{"compound": "oxygen vacancy in amorphous In–Ga–Zn–O (In:Ga:Zn = 3:2:1)", "system": "174-atom sample no. 8", "method": "HSE06 + transition-state theory with r2SCAN prefactors", "remark": "a learned potential made the glass; not checked against measurements", "activation energy of diffusion for the defect in the +2 charge state, 100–400 °C [eV]": 1.40, "lg(D_0 / cm² s⁻¹), charge state +2, Arrhenius fit over 100–400 °C": -1.7}
{"compound": "bare (100)-oriented germanium surface with asymmetric dimers in a primitive (2×2) pattern", "system": "C atom (in CH3; bonded to 3 H, and to Ge of the surface) of reacted AlMe3 (split into C2H6Al (on Ge) and CH3 (on Ge)), coverage 0.78 per nm²", "method": "r2SCAN+rVV10", "remark": "other products may be lower", "internuclear distance of the carbon-hydrogen bond [angstrom]": 1.09, "adsorbate–substrate bond distance d(C–Ge) [angstrom]": 1.97, "z − z(top heavy atom of the adsorbate-free surface) [angstrom]": 1.4}
{"compound": "2H-tungsten disulfide", "system": "substitutional tantalum impurity at the tungsten site, 2H polytype, at the measured lattice, charge -1, atom: S with 2 W at 2.41 Å and 1 Ta at 2.44 Å, 2.4 Å from the defect", "method": "PBEsol ΔSCF on r2SCAN geometries", "remark": "such values missed their lab check, which had only other elements", "ΔE_B(S 2p) relative to the perfect crystal [eV]": -0.70}
{"compound": "Si(100)-(2×1), with one OH and one H on each dimer, and every OH on the same side of the row", "system": "Al atom (bonded to 2 C and Cl, and to O of the surface) of intact adsorbed AlMe2Cl, coverage 0.85 per nm²", "method": "HSE06 ΔSCF on r2SCAN+rVV10 geometries", "remark": "not checked against measurements", "Al 2p3/2 BE shift from the vapor-phase Me2AlCl value for Al with bonds to 2 C and Cl [eV]": -2.64}
{"compound": "nitrogen substituting for oxygen in amorphous indium gallium zinc oxide (In:Ga:Zn = 2:1:2)", "system": "at an O site originally bonded to Zn at 1.98 Å, In at 2.08 Å, In at 2.09 Å", "method": "HSE06 (relaxed in HSE06)", "remark": "a learned potential made the glass; not checked against measurements, and a related check on crystals missed; one site in one model", "ΔE for filling V_O with ½N2 (q = 0 → -1, E_F = E_CBM, negative if favorable) [eV]": 0.85, "ΔE for filling V_O with ½N2 (q = +2 → -1, E_F = E_CBM, negative if favorable) [eV]": 0.94}
{"compound": "amorphous InGaZnO4 of low density (4.75 g/cm³)", "system": "O atom (bonded to 4 Zn at 1.88 to 2.06 Å), defect-free, quenched sample 1", "method": "LAK on r2SCAN geometries", "remark": "such values missed their lab check; a learned potential made the glass", "¹⁷O quadrupolar coupling constant C_Q [MHz]": -2.05}
{"compound": "Al(CH3)Br adsorbed on Mo(321)", "method": "rev-vdW-DF2", "remark": "some starts fell apart, so it may be short-lived", "net Bader charge of the adsorbate [e]": -0.07, "ΔΦ upon adsorption (1 adsorbate per 1.11 nm²) [eV]": -0.32, "highest adsorbate normal-mode frequency (harmonic approximation) [1/cm]": 2905}
{"compound": "free-standing HfO2 slab (parent phase: monoclinic P21/c, orientation: (-111), cation layers: 5)", "system": "with 2 × (O replaced by NH) on each face per 44 Å² cell", "method": "one-shot HSE06 on r2SCAN+rVV10 orbitals and geometries", "remark": "not checked against measurements; sensitive to the arrangement of H", "ΔIP vs. bare film (bulk VBM reference, mean of both surfaces) [eV]": -1.20}
{"compound": "beta-Ga2O3", "space_group": "C2/m", "system": "vacancy of O next to a vacancy of O, on the O site with 3 Ga neighbours at a mean 1.91 Å and the O site with 3 Ga neighbours at a mean 1.87 Å, net spin 1 μB at charge +3 and 0 μB at charge +2, in a metastable form at charge +3", "method": "r²SCAN", "remark": "one charge is never the lowest (negative U); the pair isn't bound at some charges; one charge would lose its carrier to a band; from an extrapolated curve; such barriers missed their lab check, and real ones can be far lower", "classical electron-capture energy barrier from the crossing of the configuration-coordinate curves, initial charge +3 [eV]": 0.58, "Marcus activation energy for electron capture by the defect in charge state +3 [eV]": 0.73}
{"compound": "α-cristobalite SiO2(101) surface with 4.9 single silanol groups per nm²", "system": "band of the O-H stretch of weakly hydrogen-bonded OH bonded to Si (2 modes per cell) at the reacting site before the step O-H* + SiMe3Cl → O-SiMe2Cl* + CH4, 1.6 nm² cell", "method": "GGA-PBEsol", "remark": "not checked against measurements; rough, from few k-points", "per-cell infrared absorption intensity summed over x and y in the surface plane [km/mol]": 1100}
{"compound": "a-C:H with 36 at.% H (modeled as C96H54)", "system": "one H2O molecule", "method": "rev-vdW-DF2 on r2SCAN+rVV10 geometries", "remark": "not checked against measurements; the glass is a bond-switching model; for the intact gas, which may also react with the glass", "median permeation barrier over 5 cells (highest point on the lowest-barrier path through the glass, relative to the free gas) [eV]": 1.06, "median diffusion barrier over 5 cells (highest point on the lowest-barrier path through the glass, relative to the lowest-energy site) [eV]": 1.49}
{"compound": "additional F atom in a-Ru50Ta50", "system": "mean over cells", "method": "r²SCAN", "remark": "not checked against measurements; a learned potential made the glass", "zero-point correction to the solution energy at the most stable site (from F2 gas) [eV]": 0.03}
{"compound": "H3PO4-assisted Si-N hydrolysis step in aqueous etching of SiCN (modeled by the Si(NH2)3-NHCH3 cluster)", "system": "3 further explicit waters, etchant at 1 mol/L, associative path", "method": "ωB97M-V/C-PCM//B3LYP-D4", "remark": "this method missed its lab check", "Gibbs energy change ΔG for forming the prereaction complex from the separated reactants at 25 °C [kJ mol⁻¹]": -18.8, "ΔG of TS1 for Si-O bond formation at 25 °C with respect to the separate reactants [kJ mol⁻¹]": 14.1, "free energy of intermediate 1 (adduct) at 25 °C with respect to the separated reactants [kJ mol⁻¹]": -12.9, "free energy of the second transition state (2 hydrogen transfers) with respect to the isolated reactants at 25 °C [kJ mol⁻¹]": -2.9, "Gibbs free energy change from the separated reactants to the second intermediate, an adduct, at 25 °C [kJ mol⁻¹]": -71.8, "G(TS3, Si-N breaking) − ΣG(isolated reactants) at 25 °C [kJ mol⁻¹]": -33.8}
{"compound": "Cu occupying the Al sublattice at the Σ9 (221)[1-10] symmetric tilt boundary of CsCl-structured NiAl", "system": "4.06 solute atoms per nm²", "method": "PBEsol + Landauer transport", "remark": "the same calculation in r2SCAN missed its lab check on pure metals' clean boundaries; a lower structure may exist; may not be converged", "ΔRA relative to the clean boundary [fΩ m²]": 0.020, "RA [fΩ m²]": 1.08, "average reflection probability R [%]": 53.4, "conductance per area from the Landauer formula [×10¹⁵ S/m²]": 0.4960}
{"compound": "scandium trialuminide (Al3Sc)", "space_group": "Pm-3m", "system": "isolated 4.01 nm thick (111) slab, 17 atomic layers, 300 K, current along [10-1], by projection on atomic spheres", "method": "r²SCAN", "percentage of ballistic conductance due to states more than 75% localized within 5 Å of the surface [%]": 9}
{"compound": "gas-phase dissociation Ru(allyl)Cl(CO)3⁻ (rearranged) → Ru(allyl)(CO)3⁻ + Cl", "method": "ωB97M-V//ωB97X-D3(BJ)", "remark": "not checked against measurements", "ΔE of dissociation at 0 K [eV]": 2.68}
{"compound": "pristine Rh(111)", "system": "Cl atom (bonded to Mo) of intact adsorbed MoO2Cl2, coverage 1.01 per nm²", "method": "r2SCAN ΔSCF on r2SCAN+rVV10 geometries", "remark": "not checked against measurements; at best metastable, as a reacted form is lower; a charge-transfer final state, so the main line may lie higher", "Cl 2p3/2 core-electron binding energy shift (ΔCEBE) relative to Cl bound to Mo in an isolated MoO2Cl2 molecule once the adsorbate-free substrate's work function is added [eV]": -3.80, "final-state component ΔE_final of the Cl 2p3/2 shift from Cl bonded to Mo in MoO2Cl2 gas, after addition of the work function of the surface without adsorbate [eV]": -2.38}
{"compound": "Ir (fcc) sigma-9 (114)[1-10] symmetric tilt boundary containing B", "system": "one solute atom per 1.25 nm²", "method": "RPBE", "remark": "only its sign in r2SCAN was checked against measurements; the parted cell's thin grains changed as it relaxed", "change in Griffith work of interfacial separation per solute atom (Rice-Wang, negative if embrittling), solute at the energetically preferred site on either fracture surface [eV]": -0.53}
{"compound": "α-Al2O3", "space_group": "R-3c", "system": "Ir on Al's site, net spin 3 μB at charge +3 and 2 μB at charge +2", "method": "r²SCAN", "remark": "one charge would lose its carrier to a band; this method missed its lab check", "(3+/2+) thermodynamic transition level above the valence band edge [eV]": -0.18, "(3+/2+) thermodynamic transition level below the conduction band edge [eV]": 7.33}
{"compound": "magnesium-doped Hf0.5Zr0.5O2 in the polar Pca2_1 phase, Mg on 3.12% of cation sites with compensating V_O on 1.56% of O sites", "system": "(111) film at -1% biaxial strain, one quasi-random Zr16Hf15MgO63 cell, uniform polarization reversal with oxygen crossing the cation planes, through Pbcm", "method": "LDA", "remark": "not checked against measurements", "activation barrier for ferroelectric switching [meV per formula unit]": 140.7, "energy difference between the reversed and initial states at fixed dopant positions [meV per formula unit]": 0.8, "P_s along c (ΔP/2) [μC/cm²]": 65.2}
{"compound": "polar orthorhombic (Pca21) Hf0.5Zr0.5O2 with La on 3.12% of the cation sites, Y on 3.12% of the cation sites and compensating vacancies on 1.56% of the O sites", "system": "stress-free, one quasi-random Hf15Zr15LaYO63 cell, uniform polarization reversal with oxygen crossing the cation planes, through Pbcm", "method": "GGA-PBEsol", "remark": "the same calculation in r2SCAN+rVV10 missed its lab check; real films switch at far lower fields", "intrinsic E_c from the steepest slope of the path (forward) [MV/cm]": 16.7, "intrinsic coercive field from the maximum slope of the switching path, backward [MV/cm]": 17.3}
{"compound": "a-InGaZnO (In:Ga:Zn = 1:1:2)", "system": "O atom (bonded to 1 In, 1 Ga and 1 Zn; 2.36 Å from the defect) at an O vacancy holding two H (charge 0; as two H on metals; the missing O was bonded to 1 In, 1 Ga and 2 Zn; nearest metals In at 1.9 Å, Zn at 2.4 Å, Zn at 2.4 Å, Ga at 2.7 Å and Zn at 3.4 Å)", "method": "r²SCAN", "remark": "not checked against measurements; a learned potential made the glass; includes a lasting rearrangement of the glass; with the core hole its sign may differ", "O 1s binding energy shift in the initial-state approximation, relative to the O mean in the pristine film [eV]": 0.03, "initial-state O 1s core-level binding energy shift relative to the same atom in the defect-free structure [eV]": -0.33}
{"compound": "Ni(acac)2* → Ni(acac)* + acac* on Ni(111)", "system": "acac: acetylacetonate", "method": "rev-vdW-DF2", "remark": "this method puts whole depositions too far uphill", "ΔE_rxn (species adsorbed separately) [eV]": 0.31}
{"compound": "reaction [Ni(H2O)6]²⁺ + NCS⁻ ⇌ [Ni(NCS)(H2O)5]⁺ + H2O in aqueous solution", "system": "ligand, in any protonation state: thiocyanate", "method": "PBE0-D3(BJ)/SMD//B3LYP-D4 with 12 explicit outer waters", "remark": "the same calculation in ωB97M-V/SMD missed its lab check; the method's mean absolute error on like measurements is 2.2 log units", "log10 of the stability constant at 25 °C": 4.7}